Simulation summary

hydroxylated monoclinic HfO2(001), with 7.6 bridging OH per nm², recoil ejection of OH from the surface, recoil group: whole OH, direction: outward normal, O-Hf bonds to surface: 2, depth of group's O below highest atom: 0.51 Å, cell: 1.06 nm², temperature: 0 K
functional: r²SCAN
mean length of its O-Hf bonds to the surface (before the kick): 2.16 Å
O-H bond length within the group (before the kick): 0.96 Å
total Bader charge of the group (before the kick): -0.67 e
Bader charge of the kicked O (before the kick): -1.33 e
mean Bader charge of the Hf bonded to it (before the kick): 2.61 e